* SnNb in P2_13, (110) face: r2SCAN meta-GGA Ead (intact NH3, r2SCAN) -1.04 eV
* Sc6As2S in C2/m, (310) surface: r2SCAN meta-GGA Ead (intact NH3, r2SCAN) -0.98 eV
* AuLa2 in Pnma, (001) face: r2SCAN meta-GGA Ead (intact NH3, r2SCAN) -0.77 eV
* La4Sb3S in P2/c, (10-1) face: r2SCAN meta-GGA Ead (intact NH3, r2SCAN) -0.86 eV
* HgTb4S2 in R-3m, (0001) face: r2SCAN meta-GGA Ead (intact NH3, r2SCAN) -0.96 eV
* NbTa6 in R-3, (21-31) face: r2SCAN meta-GGA Ead (intact NH3, r2SCAN) -0.99 eV
* CoMgGe2 in Cmcm, (010) face: r2SCAN meta-GGA Ead (intact NH3, r2SCAN) -1.12 eV
* TiAs in P63/mmc, (10-10) surface: r2SCAN meta-GGA Ead (intact NH3, r2SCAN) -1.12 eV
* Sr3Hg2Tl in Cmmm, (010) surface: r2SCAN meta-GGA Ead (intact NH3, r2SCAN) -0.70 eV
* Th4GeAs3 in Pm-3m, (100) face: r2SCAN meta-GGA Ead (intact NH3, r2SCAN) -0.91 eV
* Sc3AsTe2 in R-3m, (01-12) face: r2SCAN meta-GGA Ead (intact NH3, r2SCAN) -1.15 eV
* Ga3NiZr2 in Cm, (31-1) face: r2SCAN meta-GGA Ead (intact NH3, r2SCAN) -1.20 eV
* Al9Nb3Ti4 in P4/mmm, (101) face: r2SCAN meta-GGA Ead (intact NH3, r2SCAN) -1.09 eV
* half-Heusler CoNbSb in F-43m, (110) face: r2SCAN meta-GGA Ead (intact NH3, r2SCAN) -1.39 eV
* Ti8CN7 in Fm-3m, (111) face: r2SCAN meta-GGA Ead (intact NH3, r2SCAN) -1.45 eV
* CoFe6Si in P4/mmm, (100) face: r2SCAN meta-GGA Ead (intact NH3, r2SCAN) -0.90 eV
* NiAs-type scandium monotelluride in P6_3/mmc, (10-10) face: r2SCAN meta-GGA Ead (intact NH3, r2SCAN) -1.07 eV
* FeB-type CuLa, (101) face: r2SCAN meta-GGA Ead (intact NH3, r2SCAN) -0.72 eV
* Al4NiSr in Cmcm, (010) face: r2SCAN meta-GGA Ead (intact NH3, r2SCAN) -0.80 eV
* Pr4Ni3Zn in Pmm2, (001) surface: r2SCAN meta-GGA Ead (intact NH3, r2SCAN) -0.68 eV
* AlZn3Ca4 in Pmm2, (001) face: r2SCAN meta-GGA Ead (intact NH3, r2SCAN) -0.75 eV
* CuSr in Pm-3m, (110) face: r2SCAN meta-GGA Ead (intact NH3, r2SCAN) -0.71 eV
* ThNi in Pnma, (101) surface: r2SCAN meta-GGA Ead (intact NH3, r2SCAN) -0.85 eV
* Al12FeMn in Amm2, (111) face: r2SCAN meta-GGA Ead (intact NH3, r2SCAN) -1.05 eV
* BiSc2Se in P-6m2, (10-10) face: r2SCAN meta-GGA Ead (intact NH3, r2SCAN) -1.36 eV